DFT results

compound & symmetry & theory & bulk elastic modulus [GPa] \\
\hline
Mg2ZnCd3SeSTe4 & Cm & MACE-MPA-0 (machine-learned potential) & 40 \\
In₂AlRhY₃Ge₂ & Ama2 & PET-OMAD-S (machine-learned potential) & 84 \\
BiSn₂Pd₉ & P4/mmm & PET-OMAD-S (machine-learned potential) & 154 \\
ordered Ti₂PtSi₁.₅Ge₀.₅ & Amm2 & r2SCAN & 176 \\
TlYGeBr₆ & P312 & PBEsol & 16 \\
Ga₆PtNi₃La & Amm2 & r2SCAN & 130 \\
Ni₃AsS & Pmc2₁ & PBEsol & 143 \\
GaCo₂Hf & P6₃/mmc & MACE-MPA-0 (machine-learned potential) & 165 \\